First-principles data

crystal & symmetry & case & theory & result \\
\hline
ordered Be2Zr0.5Ti0.5 & Immm, no. 71 & +0.5% equibiaxial strain in (001) & DFT-HSE06 & electronic density of states near the Fermi level (within about 0.2 eV) 0.379 states/eV per atom; strain energy per atom 0.605 meV/atom; mean in-plane stress (negative in compression) 1.512 GPa \\
GeB & Iba2, no. 45 & constrained to the GeC lattice & DFT-r2SCAN & electronic density of states near the Fermi level (within about 0.2 eV) 0.280 states/eV per atom \\